C2H6Zn (P21/c), on the lattice of C2H6Cd | HSE06+D3 | effective mass of electrons 0.64 mₑ
Ba2GaSbO6 (Fm-3m) | r2SCAN | effective mass of electrons 0.17 mₑ
Cs2TaOBr5 (I4mm) | HSE06 | effective mass of electrons 1.40 mₑ
Mg3Hg2SeTe4 (R3m), -2% biaxial strain in the (0001) plane | PBEsol | effective mass of electrons 0.06 mₑ
chalcopyrite CuBSe2 (I-42d) | MS-PBEl | effective mass of electrons 0.42 mₑ
Sr3V2O8 (C2), -0.8% biaxial strain in the (001) plane | r2SCAN (remark: doubtful) | effective mass of electrons 2.25 mₑ
CsLaS2 (R-3m), +1.6% biaxial strain in the (11-20) plane, other dimensions held | PBEsol (remark: doubtful) | effective mass of electrons 0.57 mₑ
TCNE (P21/c), +0.8% biaxial strain in the (010) plane | r²SCAN+D3(BJ) | effective mass of electrons 1.41 mₑ
cyclooctasulfur monoxide (Pca21), at 8 GPa | rev-vdW-DF2 | effective mass of electrons 0.98 mₑ
C2H6Hg (P21/c), at 1 GPa | rVV10 | effective mass of electrons 0.78 mₑ
RbKPb2P2 (P3m1), on the lattice of RbKPb2As2 | r2SCAN | effective mass of electrons 0.50 mₑ
C7H8N4Te (P21), -3% biaxial strain in the (010) plane | LAK (remark: doubtful) | effective mass of electrons 4.37 mₑ
Cd2Sn2SiO8 (C2/m) | r2SCAN | effective mass of electrons 0.25 mₑ
BaCu2TiS4 (I222), at 3 GPa | AM05 | effective mass of electrons 0.61 mₑ
Al6Se5S (P3m1), at 1.5 GPa | rev-vdW-DF2 | effective mass of electrons 0.40 mₑ
CsNaTlPO4 (I-4) | HLE17 | effective mass of electrons 2.37 mₑ
CaBi2HfO6 (P-6m2) | PBEsol | effective mass of electrons 0.64 mₑ
MgZn2SeTe2 (P3m1) | mBJ | effective mass of electrons 0.21 mₑ
PdPtSe2O6 (P-1) | LDA | effective mass of electrons 1.45 mₑ
Be2Si2P3Sb (C2) | SCAN+rVV10 | effective mass of electrons 0.28 mₑ
CN2OSe2 (P212121) | r²SCAN+D3(BJ) | effective mass of electrons 1.25 mₑ
C4H8N3O4As (P1), at 2 GPa | N12 (remark: doubtful) | effective mass of electrons 2.55 mₑ
Na2ScSbTe4 (P2/m) | HSE06 | effective mass of electrons 0.19 mₑ
GeBi2Te4 (R-3m), -1.2% uniaxial strain along [11-20] | rVV10 | effective mass of electrons 0.12 mₑ